Crystal; Symmetry; Method; Result
SrMg2P2; P-3m1; HSE06 hybrid DFT; calculated least direct gap 2.99 eV
CuCd2AlSe4; I-42m; r2SCAN meta-GGA; "shear modulus 21 GPa; Young's modulus 56 GPa"
Ag2BeSnSe4; I-42m; r2SCAN+rVV10; energy of formation -0.40 eV/atom
La3Cu3Bi4; I-43d; r2SCAN meta-GGA; "density 9.36 g/cm³; energy above competing phases 23 meV/atom; cohesive energy 4.02 eV/atom"
(001)-oriented stannite-type Cu2CdSiTe4 surface; -; r2SCAN meta-GGA; surface energy 0.31 J/m2
(111)-oriented elpasolite cesium lithium yttrium chloride surface; Fm-3m; r2SCAN+rVV10; surface energy 0.28 J/m2
Ca3Al3N5; P-1; HSE06 hybrid DFT; calculated least direct gap 3.96 eV
trisodium antimonate; P2/c; HSE06 hybrid DFT; calculated band gap 4.15 eV